InGa2Al2Sb5 (R3m, No. 160), (11-20)-oriented surface, 6.7 Å thick film by DFT-LDA => IP 4.92 eV
WZ AlAs, (11-20)-oriented surface, 8.0 Å thick film by DFT (PBEsol) => IP 5.54 eV [measured: AlAs (F-43m): ionisation energy 6 eV]
In3GaP4 (Cm, No. 8), (010)-oriented surface, 4.1 Å thick film by r2SCAN meta-GGA => IP 5.66 eV
BaAg2SnSe4 (I222), (010) surface, 11.6 Å film by DFT (PBE) => IP 5.31 eV